Simulation summary

We ran r2SCAN+rVV10 on the reaction O-H* + O-Al(iBu)2* → (O)2Al(iBu)* + isobutane (later ligand exchange; following O-H* + Al(iBu)3 → O-Al(iBu)2* + isobutane; the grafted Al is bonded to one O and one OH of the surface) on hydroxylated α-Al<sub>2</sub>O<sub>3</sub>(0001) (15.3 bridging OH nm⁻²) (1.37 nm² supercell) and found that its TS bond length of the new H-C bond is 1.28 Å, its saddle-point distance R(O···H) of the bond broken in the reaction is 1.38 Å, its saddle-point distance R(Al···C) of the bond broken in the reaction is 2.23 Å and its lower bound on the imaginary frequency of the transition state is 790 1/cm.

We ran r2SCAN+rVV10 on the reaction Si-H* + AlMe3 → Si-AlMe2* + CH4 (ligand exchange on a hydrogen-ended surface) on 4H-SiC(0001) with every top-layer Si capped by one H (0.98 nm² supercell) (remark: on the hexagonally stacked one of this polytype's two terraces) and found that its TS bond length of the new H-C bond is 1.57 Å, its TS bond length of the new Al-Si bond is 2.95 Å, its saddle-point distance R(Si···H) of the bond broken in the reaction is 1.97 Å, its saddle-point distance R(Al···C) of the bond broken in the reaction is 2.09 Å and its lower bound on the imaginary frequency of the transition state is 1228 1/cm.

We ran r2SCAN+rVV10 on the reaction O-Mg(C5H5)* + H2 → O-MgH* + CpH (co-reactant's ligand exchange; following O-H* + MgCp2 → O-Mg(C5H5)* + CpH; the grafted Mg is bonded to one O and one OH of the surface) on α-cristobalite SiO2(101) with 4.9 single silanols per nm² (1.63 nm² cell) and found that its TS bond length of the new H-C bond is 1.33 Å, its TS bond length of the new Mg-H bond is 1.84 Å, its H-H distance at the transition state (a bond that the reaction breaks) is 1.16 Å, its Mg-C distance at the transition state (a bond that the reaction breaks, shortest of 5) is 2.35 Å, its Mg-C distance at the transition state (a bond that the reaction breaks, longest of 5) is 3.03 Å and its lower bound on the imaginary frequency of the transition state is 835 1/cm.